DFT results

CoHfIrSi₂ [#67] / DFT-r2SCAN / ρ 11.30 g/cm³ / average nearest-neighbor distance 2.385 Å / unit-cell parameter a 5.517 Å / b 9.569 Å / unit-cell edge length c 5.408 Å / average Ir-site bond length (4 nearest neighbors) 2.366 Å
AlVS4 [I-4] / PET-OMat-S (machine-learned potential) / formation enthalpy -0.7 eV per atom
Si₃Ti₂Zr₃ [#193] / DFT (LDA) (remark: doubtful: it includes the strain energy of another functional's geometry) / formation enthalpy -0.9 eV per atom
LiNa₅S₆ [#38], (010) in-plane biaxial strain of +0.8% / WC / average volume per atom 22 Å³/atom